1. adsorbate-free Mo (110) facet, surface Mo atom (bonded to H and 10 Mo; level with the adsorbate-free surface's top heavy atom; one of 2 alike) beside reacted MeSH (split into CH3S (on Mo) and H (on Mo)), coverage 0.89 per nm²: r2SCAN+rVV10 (remark: other products may be lower) bond length Mo-H 2.05 Å, shortest bond length Mo-Mo 2.67 Å, longest bond length Mo-Mo 3.15 Å